Calculated properties

Br on Ge's site in zinc-blende GeSi (space group F-43m) (ordered model, charge +1) was studied in r²SCAN (remark: rough, as its electronic state depends on the k-points), where its Br displacement from the ideal lattice site equals 0.12 angstrom.
Br on a lattice site in Si (in the q = +1 charge state) was studied in r²SCAN (remark: rough, as its electronic state depends on the k-points), where its Br displacement from the ideal lattice site equals 0.07 angstrom.
Br on a lattice site in Ge (in the q = +1 charge state) was studied in r²SCAN (remark: rough, as its electronic state depends on the k-points), where its Br displacement from the ideal lattice site equals 0.14 angstrom.